Simulation summary

amorphous In-Zn mixed oxide with a molar In-to-Zn ratio of 1:5, Zn atom (bonded to 4 O; 2.49 Å from the defect) at interstitial H (charge -1; as a hydroxyl; nearest metals Zn at 2.0 Å, Zn at 2.3 Å, Zn at 2.5 Å, Zn at 2.5 Å and Zn at 2.8 Å) | DFT (r2SCAN) (remark: such values missed their lab check; a learned potential made the glass; it may ionize in a larger cell; metals trap two of the electrons, and in HSE06 such forms are almost never as stable as charge +1) | quadrupole coupling C_Q of ⁶⁷Zn: 21.5 MHz | field-gradient asymmetry η: 0.84
amorphous 3:1:1 indium-gallium-zinc oxide, Zn atom (with a share of the trapped electrons; neighbours O at 1.94, 2.10 and 2.41 Å; nearest metal Ga at 2.43 Å; 2.78 Å from the defect) at interstitial H (charge -1; as a hydroxyl; nearest metals In at 2.6 Å, Zn at 2.8 Å, In at 2.8 Å, In at 2.9 Å and In at 3.0 Å) | DFT (r2SCAN) (remark: such values missed their lab check; a learned potential made the glass; it may ionize in a larger cell; metals trap two of the electrons, and in HSE06 such forms are almost never as stable as charge +1; includes a lasting rearrangement of the glass) | quadrupole coupling C_Q of ⁶⁷Zn: -29.7 MHz | field-gradient asymmetry η: 0.76
non-crystalline InGaZnO4, Zn atom (bonded to 4 O; 3.27 Å from the defect) at an O vacancy with one H 2.2 Å away (charge -1; as H on metal; the missing O was bonded to 1 Ga and 2 Zn; the metals nearest to the vacant site are Zn at 1.6 Å, Ga at 1.7 Å, Zn at 1.7 Å, Zn at 2.7 Å and Zn at 3.3 Å) | LAK on r2SCAN geometries (remark: such values missed their lab check; a learned potential made the glass; it may ionize in a larger cell; metals trap two of the electrons, and in HSE06 such forms are almost never as stable as charge +1; the sign means little, as η is near 1) | quadrupole coupling C_Q of ⁶⁷Zn: 12.4 MHz
amorphous In-Ga-Zn oxide (In:Ga:Zn = 1:1:4), Zn atom (bonded to 4 O; 3.47 Å from the defect) (the higher in coupling of 2 such) at an O vacancy (charge 0; the missing O was bonded to 2 Ga and 2 Zn; nearest metals Ga at 1.5 Å, Ga at 1.6 Å, Zn at 2.5 Å, Zn at 2.8 Å and Zn at 3.3 Å) | HSE06 on r2SCAN geometries (remark: such values missed their lab check; a learned potential made the glass; includes a lasting rearrangement of the glass) | quadrupole coupling C_Q of ⁶⁷Zn: 12.4 MHz
amorphous In-Ga-Zn oxide (In:Ga:Zn = 1:3:6), Zn atom (bonded to 5 O; 3.70 Å from the defect) at an O vacancy (charge +2; the missing O was bonded to 1 Ga and 2 Zn; nearest metals Zn at 2.3 Å, Zn at 2.4 Å, Ga at 2.5 Å, Zn at 2.9 Å and Ga at 3.0 Å) | DFT (r2SCAN) (remark: such values missed their lab check; a learned potential made the glass) | quadrupole coupling C_Q of ⁶⁷Zn: 14.1 MHz | field-gradient asymmetry η: 0.36
amorphous 1:1:2 indium-gallium-zinc oxide, Zn atom (bonded to 4 O; 3.86 Å from the defect) at interstitial H (charge -1; as H on metal; nearest metals Ga at 1.7 Å, Zn at 2.2 Å, In at 2.2 Å, Zn at 2.8 Å and In at 3.1 Å) | LAK on r2SCAN geometries (remark: such values missed their lab check; a learned potential made the glass; usually not the lowest form at this charge) | quadrupole coupling C_Q of ⁶⁷Zn: 26.4 MHz
amorphous 5:1:3 indium-gallium-zinc oxide, Zn atom (bonded to 3 O; to 4 O without the defect; 1.70 Å from the defect) at an O vacancy with one H 3.0 Å away (charge -1; as H on metal; the missing O was bonded to 1 Ga and 2 Zn; the metals nearest to the vacant site are Ga at 1.6 Å, Zn at 1.7 Å, Zn at 2.0 Å, Zn at 3.0 Å and Zn at 3.2 Å) | DFT (r2SCAN) (remark: such values missed their lab check; a learned potential made the glass; it may ionize in a larger cell; metals trap two of the electrons, and in HSE06 such forms are almost never as stable as charge +1) | quadrupole coupling C_Q of ⁶⁷Zn: -10.2 MHz | field-gradient asymmetry η: 0.06
amorphous In-Zn mixed oxide with a molar In-to-Zn ratio of 1:3, Zn atom (bonded to 4 O at 1.94 to 2.02 Å), quenched, defect-free, sample ID 5 | LAK on r2SCAN geometries (remark: such values missed their lab check; a learned potential made the glass) | quadrupole coupling C_Q of ⁶⁷Zn: 14.5 MHz
amorphous 2:1:3 indium-gallium-zinc oxide, Zn atom (bonded to 4 O; 3.76 Å from the defect) at an O vacancy holding one H (charge -1; as H on metal; the missing O was bonded to 3 In; nearest metals In at 2.1 Å, In at 2.6 Å, In at 2.6 Å, Ga at 2.6 Å and Ga at 3.1 Å) | HSE06 on r2SCAN geometries (remark: such values missed their lab check; a learned potential made the glass; the structure isn't a minimum in HSE06; it may ionize in a larger cell; metals trap two of the electrons, and in HSE06 such forms are almost never as stable as charge +1) | quadrupole coupling C_Q of ⁶⁷Zn: 15.2 MHz
amorphous Ga-Zn oxide (Ga:Zn = 1:2), Zn atom (bonded to 4 O; 3.73 Å from the defect) at an O vacancy with one H 3.9 Å away (charge -1; as H on metal; the missing O was bonded to 1 Ga and 3 Zn; the metals nearest to the vacant site are Zn at 1.5 Å, Zn at 1.6 Å, Zn at 1.8 Å, Zn at 2.0 Å and Zn at 3.3 Å) | DFT (r2SCAN) (remark: such values missed their lab check; a learned potential made the glass; metals trap two of the electrons, and in HSE06 such forms are almost never as stable as charge +1) | quadrupole coupling C_Q of ⁶⁷Zn: 12.0 MHz | field-gradient asymmetry η: 0.80
amorphous In-Zn mixed oxide with a molar In-to-Zn ratio of 1:2, Zn atom (bonded to 4 O at 1.95 to 1.99 Å) (the lower in coupling of 2 such), quenched, defect-free, sample ID 7 | r2SCAN with semicore states (remark: such values missed their lab check; a learned potential made the glass) | quadrupole coupling C_Q of ⁶⁷Zn: -9.7 MHz
amorphous 2:1:2 indium-gallium-zinc oxide, Zn atom (bonded to 5 O; to 4 O without the defect; 3.53 Å from the defect) at an O vacancy (charge +2; the missing O was bonded to 1 In, 1 Ga and 1 Zn; nearest metals Ga at 1.9 Å, Zn at 2.0 Å, In at 2.6 Å, Ga at 3.3 Å and Ga at 3.3 Å) | HSE06 on r2SCAN geometries (remark: such values missed their lab check; a learned potential made the glass; includes a lasting rearrangement of the glass) | quadrupole coupling C_Q of ⁶⁷Zn: -10.4 MHz